compound	system	method	remark	quadrupole coupling C_Q of ¹⁷O [MHz]	field-gradient asymmetry η
a-InGaZnO4 (cooling rate 3 K/ps)	O atom (bonded to 2 In, 1 Ga and 1 Zn; to 2 In and 1 Ga without the defect; 2.10 Å from the defect) at an O vacancy holding two H (charge 0; as two H on metals; the missing O was bonded to 2 In and 1 Zn; nearest metals In at 2.0 Å, In at 2.1 Å, Zn at 2.2 Å, Ga at 2.9 Å and Zn at 3.3 Å)	r2SCAN	such values missed their lab check; a learned potential made the glass	2.05	0.31
a-In-Ga-O (cation ratio In:Ga = 3:1)	O atom (bonded to 3 In and 1 Ga; 2.78 Å from the defect) at an O vacancy holding one H (charge +1; as H on metal; the missing O was bonded to 3 In and 1 Ga; nearest metals Ga at 1.7 Å, In at 2.2 Å, In at 2.5 Å, Ga at 3.3 Å and In at 3.4 Å)	r2SCAN	such values missed their lab check; a learned potential made the glass	3.62	0.16